DFT results

With RPBE//r²SCAN+rVV10, we obtain for the reaction N(surface) + 3 HF(g) → 3 F(surface) + NH3(g) on GaN(0001) carrying 0.75 F per outermost Ga atom, with 5.7 N/nm² each replaced by 3 F (1.05 nm² surface cell) (remark: not checked against measurements; a rebuilt layer, which a real surface needn't reach; the polar slab has an unscreened field) a mean energy change of the reaction on going from zero to this coverage of -1.54 eV and a coverage-averaged reaction energy, 3.8 nm⁻² → this coverage of -1.54 eV.

With rev-vdW-DF2//r²SCAN+rVV10, we obtain for the reaction 1/2 Cl2(g) → Cl(surface) on GaAs(110) surface carrying 4.4 adsorbed chlorine atoms per nm², with no adsorbates beforehand (1.35 nm² surface cell) (remark: r2SCAN+rVV10 missed its lab check on metals; a rebuilt layer, which a real surface needn't reach) a coverage-averaged reaction energy, 3.0 nm⁻² → this coverage of -1.54 eV.

With HSE06//r²SCAN+rVV10, we obtain for the reaction N(surface) + 3 HF(g) → 3 F(surface) + NH3(g) on AlN(0001) carrying 0.75 F per outermost Al atom, with 4.0 N/nm² each replaced by 3 F (1.00 nm² surface cell) (remark: not checked against measurements; a rebuilt layer, which a real surface needn't reach; the polar slab has an unscreened field) a mean energy change of the reaction on going from zero to this coverage of -4.06 eV and a coverage-averaged reaction energy, 3.0 nm⁻² → this coverage of -3.79 eV.

Calculations on the reaction O(surface) + H2S(g) → S(surface) + H2O(g) on initially bare tetragonal SrTiO3(001), TiO2-ended, after replacing 7.4 O per nm² by S (1.21 nm² surface cell) with r²SCAN+rVV10 (remark: not checked against measurements; a rebuilt layer, which a real surface needn't reach) yield a mean energy change of the reaction on going from zero to this coverage of 0.16 eV and a coverage-averaged reaction energy, 5.0 nm⁻² → this coverage of 0.46 eV.

Calculations on the reaction HF(g) → HF(surface, split or whole) on β-Si₃N₄(101̄0) (4.5 NH₂/nm², 4.5 NH/nm²) after uptake of 6.0 HF/nm² (1.32 nm² surface cell) with HSE06//r²SCAN+rVV10 (remark: not checked against measurements) yield a mean energy change of the reaction on going from zero to this coverage of -1.24 eV and a coverage-averaged reaction energy, 4.5 nm⁻² → this coverage of -0.94 eV.

Calculations on the reaction H(surface) + HI(g) → I(surface) + H2(g) on 4H-SiC(0001):H (1 ML H on the top Si layer) after substitution of 3.1 H nm⁻² by I (0.98 nm² surface cell) with RPBE//r²SCAN+rVV10 (remark: r2SCAN+rVV10 missed its lab check on metals; on the hexagonally stacked one of this polytype's two terraces) yield a mean energy change of the reaction on going from zero to this coverage of -0.38 eV and a coverage-averaged reaction energy, 1.0 nm⁻² → this coverage of -0.37 eV.

With RPBE//r²SCAN+rVV10, we obtain for the reaction H(surface) + 1/2 F2(g) → F(surface) + 1/2 H2(g) on diamond(111), with one H on each top C atom, after replacing 4.6 H per nm² by F (0.88 nm² cell) (remark: r2SCAN+rVV10 missed its lab check on metals) a mean energy change of the reaction on going from zero to this coverage of -1.82 eV.

Calculations on the reaction HI(g) → I(surface) + 1/2 H2(g) on originally adsorbate-free Si(100) with buckled dimer rows in p(2×2) order, with 3.4 I nm⁻² added by adsorption (1.18 nm² surface cell) with HSE06//r²SCAN+rVV10 (remark: r2SCAN+rVV10 missed its lab check on metals) yield a mean energy change of the reaction on going from zero to this coverage of -1.75 eV.

Calculations on the reaction H(surface) + 1/2 F2(g) → F(surface) + 1/2 H2(g) on partially F-substituted Ge(100)-(2×1):H (one H per dimer atom, 1.6 H nm⁻² exchanged for F) (1.28 nm² surface cell) with RPBE//r²SCAN+rVV10 (remark: r2SCAN+rVV10 missed its lab check on metals) yield a mean energy change of the reaction on going from zero to this coverage of -2.99 eV.

Calculations on the reaction O(surface) + 1/2 S2(g) → S(surface) + 1/2 O2(g) on initially bare α-MoO3(010), after replacing 7.0 O per nm² by S (1.29 nm² surface cell) with RPBE//r²SCAN+rVV10 (remark: not checked against measurements; the slab may be too thin) yield a mean energy change of the reaction on going from zero to this coverage of 1.68 eV.

Calculations on the reaction F(g) → F(surface) on F-covered Rh(100) at a coverage of 3.5 F atoms/nm², starting from the clean surface (1.15 nm² surface cell) with r²SCAN+rVV10 (remark: this method missed its lab check; its electronic state is in doubt) yield a mean energy change of the reaction on going from zero to this coverage of -4.01 eV.

With r²SCAN+rVV10, we obtain for the reaction F(g) → F(surface) on initially bare Ag(111), after adsorbing 13.9 F per nm² (0.86 nm² cell) (remark: this method missed its lab check; a rebuilt layer, which a real surface needn't reach) a mean energy change of the reaction on going from zero to this coverage of -3.41 eV.